Simulation summary

According to GAM, ordered In₀.₇₅Al₀.₂₅As₀.₅Sb₀.₅ (space group P3m1) (under uniaxial strain of +2% in the [0001] direction, other dimensions fixed) has a strain energy of 3.185 meV/atom and an applied uniaxial stress (σ > 0 for tension) of 1.579 GPa. At the LDA level, chalcopyrite CdSnAs₂ ((110) in-plane biaxial strain of +0.8%) shows a strain energy of 1.185 meV/atom and an average in-plane stress (tensile positive) of 0.863 GPa. At the PBEsol0 level, LiAuH2 (space group R-3m) (-3% uniaxial strain along [11-20]) shows a strain energy of 1.643 meV/atom and an applied uniaxial stress (σ > 0 for tension) of -1.792 GPa. According to PBEsol+D3(BJ), CaSbO₂Cl (space group P2₁/m) (+2% (001) biaxial strain, out-of-plane dimension fixed) has a strain energy of 5.104 meV/atom and an average in-plane stress (tensile positive) of 2.405 GPa. According to r2SCAN, ordered Cd₀.₆Zn₀.₄Se₀.₄Te₀.₆ (space group Imm2) ((010) in-plane biaxial strain of -1%) has a strain energy of 1.486 meV/atom and an average in-plane stress (tensile positive) of -0.803 GPa. At the PBEsol level, BaTiO₃ (space group Amm2) (+3% shear, axes [010] and [001]) shows a strain energy of 0.841 meV/atom and a tangential stress of 0.732 GPa. According to PBEsol, CdSnO₃ (space group P2₁/m) (under uniaxial strain of -2.25% in the [010] direction, other dimensions fixed) has a strain energy of 4.910 meV/atom and an applied uniaxial stress (σ > 0 for tension) of -4.750 GPa. At the GFN1-xTB (tight binding) level, PtS (space group P4₂/m) ((001) in-plane biaxial strain of +1.5%) shows a strain energy of 3.493 meV/atom and an average in-plane stress (tensile positive) of 2.048 GPa. According to PBEsol, K₂NaInI₄ (space group P2/m) (-0.75% [010] uniaxial strain) has a strain energy of 0.083 meV/atom and an applied uniaxial stress (σ > 0 for tension) of -0.089 GPa. According to r2SCAN, CdZnGeSe₄ (space group I4̄) (+2.4% [100] uniaxial strain) has a strain energy of 1.396 meV/atom and an applied uniaxial stress (σ > 0 for tension) of 0.752 GPa. According to PET-MAD-S 1.6 (machine-learned potential), hcp Hf ((101̄0) in-plane biaxial strain of +0.5%) has a strain energy of 0.634 meV/atom and an average in-plane stress (tensile positive) of 0.896 GPa. According to r2SCAN, Ca₃SiO (space group Imma) (-2.4% [010] uniaxial strain) has a strain energy of 4.991 meV/atom and an applied uniaxial stress (σ > 0 for tension) of -3.281 GPa. According to MACE-MPA-0 (machine-learned potential), BC8 Si (+1.5% [001] uniaxial strain) has a strain energy of 1.465 meV/atom and an applied uniaxial stress (σ > 0 for tension) of 1.697 GPa. According to r2SCAN, Fr₂NbOF₅ (space group I4mm) (-3% [100] uniaxial strain) has a strain energy of 0.876 meV/atom and an applied uniaxial stress (σ > 0 for tension) of -0.414 GPa. At the PBEsol level, ordered In₀.₅Al₀.₅P₀.₂₅As₀.₇₅ (space group P4̄m2) ((110) in-plane biaxial strain of -1%) shows a strain energy of 1.497 meV/atom and an average in-plane stress (tensile positive) of -0.968 GPa. At the LDA level, SnSe2O6 (space group P21/c) (-1.2% biaxial strain in the (100) plane) shows a strain energy of 0.704 meV/atom and an average in-plane stress (tensile positive) of -0.640 GPa. According to mBEEF, RuAl₂ (space group Fddd) (+1.5% [010] uniaxial strain) has a strain energy of 2.724 meV/atom and an applied uniaxial stress (σ > 0 for tension) of 4.540 GPa. According to LDA, ordered Cd₀.₇₅Zn₀.₂₅S₀.₇₅Te₀.₂₅ (space group Pm) ((010) in-plane biaxial strain of +0.5%) has a strain energy of 0.376 meV/atom and an average in-plane stress (tensile positive) of 0.473 GPa. At the Stillinger-Weber (force field) level, ordered Cd₀.₁₂₅Zn₀.₈₇₅Se₀.₂₅Te₀.₇₅ (space group Pmm2) ((010) in-plane biaxial strain of +0.8%) shows a strain energy of 1.020 meV/atom and an average in-plane stress (tensile positive) of 0.736 GPa. At the MACE-MPA-0 (machine-learned potential) level, Ti4Fe (space group I4/m) (+1.6% biaxial strain in the (001) plane, other dimensions held) shows a strain energy of 7.129 meV/atom and an average in-plane stress (tensile positive) of 4.507 GPa. According to PBEsol, ZrRuTe (space group F4̄3m) (under uniaxial strain of +2.4% in the [111] direction, other dimensions fixed) has a strain energy of 8.380 meV/atom and an applied uniaxial stress (σ > 0 for tension) of 5.372 GPa. At the MACE-MPA-0 (machine-learned potential) level, TaVGa (space group Imma) ((100) in-plane biaxial strain of -0.5%) shows a strain energy of 0.782 meV/atom and an average in-plane stress (tensile positive) of -1.661 GPa. At the MACE-MPA-0 (machine-learned potential) level, Ba₂LaTaO₆ (space group R3̄) ((101̄0) in-plane biaxial strain of -2.4%) shows a strain energy of 9.889 meV/atom and an average in-plane stress (tensile positive) of -4.424 GPa. At the PET-OMAD-S (machine-learned potential) level, rock-salt ZrC (space group Fm-3m) (+1.5% biaxial strain in the (110) plane) shows a strain energy of 8.231 meV/atom and an average in-plane stress (tensile positive) of 7.021 GPa. At the MACE-MPA-0 (machine-learned potential) level, RhPtNiAl₃ (space group P3m1) ((0001) in-plane biaxial strain of -3%) shows a strain energy of 25.59 meV/atom and an average in-plane stress (tensile positive) of -10.34 GPa. According to SevenNet-l3i5 (machine-learned potential), Sn₃InO (space group Pm3̄m) ((001) in-plane biaxial strain of +1%) has a strain energy of 0.415 meV/atom and an average in-plane stress (tensile positive) of 0.279 GPa. At the r2SCAN level, ordered Ga₀.₅Al₀.₅N (space group Pmc2₁) ((001) in-plane biaxial strain of -1%) shows a strain energy of 3.362 meV/atom and an average in-plane stress (tensile positive) of -4.820 GPa. According to r2SCAN, B₂NP (space group Pmn2₁) (+3.6% shear, axes [100] and [010]) has a strain energy of 7.407 meV/atom and a tangential stress of 7.598 GPa. At the r2SCAN+D3(BJ)-ATM level, 10H-ZnS (space group P6₃mc) ((0001) in-plane biaxial strain of -2.4%) shows a strain energy of 11.89 meV/atom and an average in-plane stress (tensile positive) of -4.207 GPa. At the LDA level, ordered CdS₀.₂₅Se₀.₂₅Te₀.₅ (space group R3m) ((0001) in-plane biaxial strain of +0.5%) shows a strain energy of 0.382 meV/atom and an average in-plane stress (tensile positive) of 0.416 GPa. According to SevenNet-0 (machine-learned potential), paramontroseite VO2 (space group Pnma) (+1.2% biaxial strain in the (010) plane) has a strain energy of 1.162 meV/atom and an average in-plane stress (tensile positive) of 1.055 GPa. At the PET-OMAD-S (machine-learned potential) level, ordered Mg₀.₆Zn₀.₄Te (space group I4̄m2) (+0.75% [001] uniaxial strain) shows a strain energy of 0.148 meV/atom and an applied uniaxial stress (σ > 0 for tension) of 0.209 GPa.